Computed values

When Pd4NiAuIn6 (I4/mmm) is calculated with PBEsol, the C33 is 151.4 GPa, the C44 is 43.76 GPa, the Poisson's ratio from the Hill-averaged bulk and shear moduli is 0.397, the longitudinal sound speed in the polycrystalline material is 3.860 km s⁻¹, the aggregate shear-wave velocity VS is 1.595 km s⁻¹ and the elastic Debye temperature θD is 208.2 K.
We ran PBEsol on Na₂TiN₂ (P3̄m1, No. 164) and found that its C33 is 38.42 GPa, its C44 is 1.56 GPa and its Poisson's ratio from the Hill-averaged bulk and shear moduli is 0.302.
When CaNiGa₆ (P4/mmm, No. 123) is calculated with HSE06, the C33 is 139.2 GPa, the C44 is 28.57 GPa, the Poisson's ratio from the Hill-averaged bulk and shear moduli is 0.295, the longitudinal sound speed in the polycrystalline material is 4.504 km s⁻¹, the aggregate shear-wave velocity VS is 2.430 km s⁻¹ and the elastic Debye temperature θD is 308.8 K.
We ran HSE06 on TiZnAl (P6₃/mmc, No. 194) and found that its C33 is 219.2 GPa, its C44 is 95.74 GPa, its Poisson's ratio from the Hill-averaged bulk and shear moduli is 0.198, its longitudinal sound speed in the polycrystalline material is 6.823 km s⁻¹, its aggregate shear-wave velocity VS is 4.186 km s⁻¹ and its elastic Debye temperature θD is 552.8 K.